Simulation summary

crystal  symmetry  system  method  remark  result  measured
CuAuIn2S4  I-4  -  PET-MAD-S 1.6 (machine-learned potential)  without LO-TO splitting  highest Γ-point phonon frequency 314 cm-1  -
YAgSe₂  #10  -  DFT-r2SCAN  -  min. optical phonon freq. at Γ (imag. as negative) 48.13 cm-1; relative permittivity εr (electronic contribution, averaged over directions) 6.971; polarization-averaged long-wavelength refractive index 2.640  -
Ge2TeSe4S2  C2  -1% uniaxial strain along [010]  rVV10  -  min. optical phonon freq. at Γ (imag. as negative) 56.05 cm-1  -
PbMgSSe  #12  -  SevenNet-0 (machine-learned potential)  -  Voigt–Reuss–Hill shear modulus 23.33 GPa; polycrystalline Young's modulus (Hill) 61.51 GPa; ν (Hill average) 0.318; longitudinal acoustic velocity (polycrystalline average) 3.830 km/s; transverse acoustic velocity vT in polycrystalline form 1.977 km/s; Debye temperature (elastic) 229.0 K  -
MgZnO₂  #156  -  TASK  -  calculated band gap Eg 3.09 eV  Mg0.5Zn0.5O (alloy): band gap = 4.5 eV (film, metastable solid solution)
Pb₃SnSe₄  #166  under biaxial strain of -1% in the (0001) plane  DFT-r2SCAN  -  strain perpendicular to the (0001) plane 1.022 %  -
TiMoP₂  #164  -  DFT-PBEsol  -  mean atomic volume 14.3 Å^3/atom  -
HfCo2B2  I4/mmm  -  DFT-PBEsol  -  electron-phonon resistivity at 300 K 7.3 micro-ohm cm  -
Be3ZnSe4  P-43m  +0.5% biaxial strain in the (110) plane  M05-2X  -  calculated lowest direct bandgap 5.670 eV  -
RbAgSnCl₆  #149  -  DFT (LDA)  doubtful  mh* (harmonic average over directions) 4.402 m_e  -
MgCd3At8  I-42m  -  DFT (LDA)  -  effective mass of electrons 0.13 m_e  -
PdAuIn₂  #164  under biaxial strain of +3% in the (0001) plane  r2SCAN-L  -  calculated band gap Eg 0.00 eV  -